Computed values

Within r²SCAN, a neutral vacant silicon site (site 4 of 4) in ordered Sn$_{0.0625}$Si$_{0.4375}$Ge$_{0.5}$ (space group Amm2) (calculated in a cell of 32 atoms) is found to have an average outward movement of the atoms coordinating the defect site of -0.151 Å and a maximum atomic displacement in the host lattice of 0.375 Å.
Within PBEsol, Na2PdCrF7 (space group Imma) is found to have a volumetric mass density of 3.879 g/cm³, an average distance from each atom to its closest neighbor of 2.031 Å, a unit-cell parameter a of 7.256 Å, a length of lattice vector b of 10.42 Å, a c lattice constant of 7.640 Å and an average bond length from Pd to its 6 closest atoms of 2.148 Å.
Within SevenNet-0 (machine-learned potential), Ag$_2$GeTe$_3$ (space group Imm2) is found to have a B$_0$ of 37 GPa.
Mercury incorporated on the gold sublattice in CsAuNH$_3$ (space group C2/c) (substitution level 1/8) was studied in r2SCAN50, where its computed ε(lowest unoccupied) − ε(highest occupied) equals 0.000 eV.